Calculated properties

## dipolar dissociation (DD) channel e⁻ + SnH$_2$Cl$_2$ → H⁻ + [SnHCl$_2$]⁺ + e⁻ (gas phase)
PBE0-D3(BJ)//ωB97X-D3(BJ) results
remark: not checked against measurements
minimum energy thermochemically required for the reaction at 0 K: 10.56 eV